DFT results

cuprite (copper(I) oxide), Mg_Cu center, spin-polarized, total moment 1 μB at charge state 0 and 0 μB at charge state -1, not the lowest-energy structure but a metastable one at charge state 0 / HISS (remark: such values missed their lab check) / Franck–Condon energy EFC in final charge state 0, from the ground-state geometry of initial charge state -1 0.25 eV / Huang–Rhys factor in charge state 0, starting from the geometry of charge state -1 18 / 1D effective phonon energy ħΩ, charge 0, 0/-1 CCD 13 meV / Franck–Condon energy EFC in final charge state -1, from the ground-state geometry of initial charge state 0 0.27 eV / Huang–Rhys factor in charge state -1, starting from the geometry of charge state 0 16 / 1D effective phonon energy ħΩ, charge -1, 0/-1 CCD 15 meV
monoclinic HfO2 (P21/c), Si on Hf's site next to W on Hf's site, net spin 0 μB at charge +2 and 1 μB at charge +1 / HISS (remark: the host also self-traps holes; such values missed their lab check) / emission linewidth at 0 K for hole capture by the +1 charge state 0.56 eV